Computed values

adsorbate-free CoSi<sub>2</sub>(111) cut to expose an intact Si-Co-Si sandwich layer, surface Co atom (bonded to 7 Si, and to Cl of the adsorbate; 0.5 Å below the adsorbate-free surface's top heavy atom) beside reacted GaCl3 (split into Cl2Ga (on Co and Si) and Cl (on Co and Si)), coverage 0.91 per nm² | RPBE ΔSCF on r2SCAN+rVV10 geometries (remark: its lab check passed, but had no case like this; other products may be lower) | Co 2p3/2 binding energy shift relative to the substrate peak -0.24 eV
bare Co(0001), surface Co atom (bonded to 9 Co, and to O of the adsorbate; 0.1 Å above the adsorbate-free surface's top heavy atom) beside reacted WOCl4 (split into Cl3OW (on Co) and Cl (on Co)), coverage 1.19 per nm² | PBEsol ΔSCF on r2SCAN+rVV10 geometries (remark: its lab check passed, but had no case like this; other products may be lower; about the mean of a spin-split line) | Co 2p3/2 binding energy shift relative to the substrate peak -0.10 eV